Calculated properties

formula	symmetry	system	method	remark	surface energy per unit area [J/m²]
Rh₂SnAs(111) slab	Pmn2₁, orthorhombic	-	r2SCAN	-	1.4
NaCaLuF6	P3	(2-1-11) surface	r2SCAN	-	0.8
HgCd7Te8	F-43m	(331) surface	r2SCAN+rVV10	-	0.5
BiMgS₂Br(101) slab	C2/m, monoclinic	-	r2SCAN	-	0.3
PdCd₃(101) slab	I4/mmm, tetragonal	-	r2SCAN	perhaps lowered by a distortion	0.9
LiAg₁₅Al₁₆Se₈S₂₄(11̄0) slab	P1, triclinic	-	r2SCAN	-	0.6
NbPd₆Ag(113) slab	P4/mmm, tetragonal	-	r2SCAN	-	1.7
LiAgMgI4	I-4	(101) surface	r2SCAN	-	0.2